Formula	Space group	Method	Absolute difference between majority- and minority-spin VBM energies [eV]	Opposite-spin CBM relative to the overall CBM [eV]
PuYCsBr₆	#163	r2SCAN+U	4.19	0.12
CuC₁₀N₂H₆I₄Cl₂	#2	r2SCAN+rVV10	0.13	1.64
Eu2Ta2O7Cl2	C2/m	r²SCAN	0.26	3.05
MoNpBi₂O₈	#12	r2SCAN+U	0.60	0.50
Ce₂LaO₄I	#123	r2SCAN+U	2.75	0.03
BiCe₃K₄Se₈	#166	r2SCAN+rVV10	0.03	0.07
C₂H₁₂F₄N₂O₂V	#4	r2SCAN+U+rVV10	2.43	0.75
LiVS₂O₈	#1	r2SCAN+U	1.36	1.29
KYbO2	P63/mmc	r²SCAN	0.49	2.96
C₁₂H₁₀Br₆CuN₂O₂	#14	r2SCAN+rVV10	0.31	1.43
V₃SrO₈	#12	r2SCAN+U	1.09	0.51
EuLi₂SiS₄	#121	r²SCAN	2.17	0.19